DFT results

According to r2SCAN+rVV10, the band of the umbrella of CH3 bonded to Si (3 modes per cell) at the reacting site after the step Si-H* + SiMe3(NMe2) → Si-SiMe3* + HNMe2 on H/Si(110) at 1 ML coverage (one H atop each surface Si) (lateral cell size 1.3 nm²) (remark: the product may have lower forms) has an intensity-weighted centroid of the harmonic frequencies of 1258 1/cm and an ω_harm (D in place of H) of 991 1/cm.
According to r2SCAN+rVV10, the reaction Ru(EtCp)2 → C14H17Ru* + H* (by C-H scission; Ru(EtCp)2 = bis(ethylcyclopentadienyl)ruthenium) at a full inhibitor layer of 1,2-ethanedithiol (bound by ethanedithiol → C2H5S2* + ½ H2; 3.2 per nm²) on bare Ru(0001) slab (lateral cell area: 1.57 nm²) (remark: not checked against measurements; the inhibitors move aside, over an unknown barrier) has a TS energy relative to separated reactants of 0.48 eV, a ΔE‡ (from the adsorbed state) of 1.27 eV and an increase in TS energy caused by the inhibitor, relative to the uninhibited surface, each at its best site of 2.77 eV.
At the rev-vdW-DF2 level, the dissociation step O2* → 2O* on the silicon-terminated (011) surface of IrSi (indexed with b < a < c) (remark: this method missed its lab check; it probably has a faster way to split) shows an energy barrier for the surface reaction from the adsorbed initial state of 0.01 eV and an Ea,app (from the gas-phase reactant) of -2.22 eV.
According to HISS, H interstitial close to the Si(001)/Al2O3 interface (7.9 Å into the Si from interface 2, the lower (001) face of Si against Al2O3, bonded to 2 Si at charge +1, bonded to 1 Si at charge -1, Fermi level at the VBM of Si, against H2 molecules) (remark: one site in one model; not checked against measurements) has a formation energy, charge state +1 of 0.69 eV, a formation energy, charge state 0 of 1.77 eV and a formation energy, charge state -1 of 2.79 eV.